Within r²SCAN+rVV10, Ag2HgSnSe2S2 (space group C2) is found to have a mean Bader charge (Ag) of 0.38 e, a mean Bader charge (Hg) of 0.51 e, a mean Bader charge (Sn) of 1.42 e, a mean Bader charge (Se) of -0.58 e and a mean Bader charge (S) of -0.77 e. Within r2SCAN, Ti2Pt9Au (space group P4/mmm) is found to have a mean Bader charge (Ti) of 1.70 e, a mean Bader charge (Pt) of -0.38 e and a mean Bader charge (Au) of -0.01 e. intermetallic ZrTaFe2 (space group P4/mmm) was studied in r2SCAN, where its mean Bader charge (Zr) equals 1.23 e, its mean Bader charge (Ta) equals 0.79 e and its mean Bader charge (Fe) equals -1.01 e. lead telluride (PbTe) (space group Cmcm) was studied in r²SCAN+rVV10, where its mean Bader charge (Pb) equals 0.73 e and its mean Bader charge (Te) equals -0.73 e. Within r2SCAN, MgSiAsP (space group Cc) is found to have a mean Bader charge (Mg) of 1.61 e, a mean Bader charge (Si) of 1.78 e, a mean Bader charge (As) of -1.53 e and a mean Bader charge (P) of -1.87 e. Within r2SCAN, intermetallic Co2Pd9Au (space group P4/mmm) is found to have a mean Bader charge (Co) of 0.61 e, a mean Bader charge (Pd) of -0.12 e and a mean Bader charge (Au) of -0.18 e. Within r²SCAN+U, BaMn3(BO3)4 (space group R32) is found to have a mean Bader charge (Ba) of 1.63 e, a mean Bader charge (Mn) of 1.97 e, a mean Bader charge (B) of 2.41 e and a mean Bader charge (O) of -1.43 e. Within r²SCAN+rVV10, C5H11N3S (space group P21/c) is found to have a mean Bader charge (C) of 0.35 e, a mean Bader charge (H) of 0.13 e, a mean Bader charge (N) of -1.01 e and a mean Bader charge (S) of -0.10 e. Y5IrSe4 (space group I4/mmm) was studied in r2SCAN, where its mean Bader charge (Y) equals 1.72 e, its mean Bader charge (Ir) equals -2.30 e and its mean Bader charge (Se) equals -1.57 e. copper iron chromium selenide (Cu3FeCr8Se16) (space group P-4m2) was studied in r2SCAN, where its mean Bader charge (Cu) equals 0.50 e, its mean Bader charge (Fe) equals 1.06 e, its mean Bader charge (Cr) equals 1.25 e and its mean Bader charge (Se) equals -0.78 e. Within r2SCAN, intermetallic Sr3Cu8Sn4 (space group P6_3mc) is found to have a mean Bader charge (Sr) of 1.33 e, a mean Bader charge (Cu) of -0.24 e and a mean Bader charge (Sn) of -0.51 e. Within r2SCAN, intermetallic TaNb14Al (space group P4/mmm) is found to have a mean Bader charge (Ta) of -0.14 e, a mean Bader charge (Nb) of 0.03 e and a mean Bader charge (Al) of -0.34 e. Within r²SCAN+U, rubidium plutonium osmium oxide (Rb2Pu3OsO12) (space group P-1) is found to have a mean Bader charge (Rb) of 0.90 e, a mean Bader charge (Pu) of 2.56 e, a mean Bader charge (Os) of 2.79 e and a mean Bader charge (O) of -1.02 e. Within r2SCAN, Ba2ZnMoO6 (space group Fm-3m) is found to have a mean Bader charge (Ba) of 1.61 e, a mean Bader charge (Zn) of 1.39 e, a mean Bader charge (Mo) of 2.82 e and a mean Bader charge (O) of -1.24 e. Within r2SCAN, zinc platinum fluoride (ZnPtF5) (space group C2/c) is found to have a mean Bader charge (Zn) of 1.52 e, a mean Bader charge (Pt) of 1.65 e and a mean Bader charge (F) of -0.63 e. intermetallic Ce2Ru2Al (space group Cmce) was studied in r2SCAN, where its mean Bader charge (Ce) equals 1.12 e, its mean Bader charge (Ru) equals -1.70 e and its mean Bader charge (Al) equals 1.17 e. Within r²SCAN+rVV10, MnGa2Te3S (space group P1) is found to have a mean Bader charge (Mn) of 1.03 e, a mean Bader charge (Ga) of 0.84 e, a mean Bader charge (Te) of -0.58 e and a mean Bader charge (S) of -0.98 e. copper platinum oxide (CuPtO2) (space group Pmmm) was studied in r²SCAN+U, where its mean Bader charge (Cu) equals 1.00 e, its mean Bader charge (Pt) equals 0.97 e and its mean Bader charge (O) equals -0.98 e. Within r2SCAN, YIrAl4 (space group Pmma) is found to have a mean Bader charge (Y) of 1.56 e, a mean Bader charge (Ir) of -5.31 e and a mean Bader charge (Al) of 0.94 e. Tl2Fe3S4 (space group Ibam) was studied in r2SCAN, where its mean Bader charge (Tl) equals 0.64 e, its mean Bader charge (Fe) equals 0.95 e and its mean Bader charge (S) equals -1.04 e. YRhAg2 (space group P4/mmm) was studied in r2SCAN, where its mean Bader charge (Y) equals 1.68 e, its mean Bader charge (Rh) equals -0.89 e and its mean Bader charge (Ag) equals -0.39 e. benavidesite (Pb4MnSb6S14) was studied in r2SCAN, where its mean Bader charge (Pb) equals 1.13 e, its mean Bader charge (Mn) equals 1.28 e, its mean Bader charge (Sb) equals 1.24 e and its mean Bader charge (S) equals -0.94 e. Within r2SCAN, Y6InSe3S2 (space group C2/m) is found to have a mean Bader charge (Y) of 1.70 e, a mean Bader charge (In) of -1.96 e, a mean Bader charge (Se) of -1.58 e and a mean Bader charge (S) of -1.75 e. Within r2SCAN, CuBS2 (space group I-42d) is found to have a mean Bader charge (Cu) of 0.53 e, a mean Bader charge (B) of 1.58 e and a mean Bader charge (S) of -1.06 e.